A substitutional palladium dopant (PdSi) in diamond cubic Si (charge +1, spin 1/2, about C3v symmetry, nucleus: Si with 3 Si at 2.34 Å and 1 Pd at 2.40 Å, with the most spin) was studied in DFT-HSE06 (remark: the isotropic part lacks core polarization), where its isotropic hyperfine interaction with the ²⁹Si nucleus equals -101 MHz and its A_dip(²⁹Si) (A∥ = A_iso + 2A_dip) equals -37.1 MHz.

Within DFT-HSE06, gold on the silicon site (AuSi) in β-Si3N4 (charge -2, spin 1/2, about C1 symmetry, nucleus: Si with 4 N at 1.65 to 1.75 Å, 3.17 Å from the atom with the most spin) (remark: the isotropic part lacks core polarization) is found to have an isotropic hyperfine interaction with the ²⁹Si nucleus of 3.94 MHz and an A_dip(²⁹Si) (A∥ = A_iso + 2A_dip) of -0.63 MHz.

A platinum interstitial (Pt_i) in low quartz (SiO2) (charge +1, spin 1/2, about C2 symmetry, nucleus: Si with 4 O at 1.59 to 1.68 Å, 2.92 Å from the atom with the most spin, mean of 2 alike) was studied in PBEsol on HSE06 geometries (remark: the isotropic part lacks core polarization), where its isotropic hyperfine interaction with the ²⁹Si nucleus equals 1.26 MHz and its A_dip(²⁹Si) (A∥ = A_iso + 2A_dip) equals -0.39 MHz.

Copper on the silicon site (CuSi) in 4H-SiC (4H polytype, charge -2, spin 1/2, on the hexagonal site of Si, about Cs symmetry, nucleus: Si with 4 C at 1.81 to 1.91 Å, 3.06 Å from the atom with the most spin, mean of 2 alike) was studied in PBEsol on HSE06 geometries (remark: the isotropic part lacks core polarization), where its isotropic hyperfine interaction with the ²⁹Si nucleus equals -10.8 MHz and its A_dip(²⁹Si) (A∥ = A_iso + 2A_dip) equals -0.82 MHz.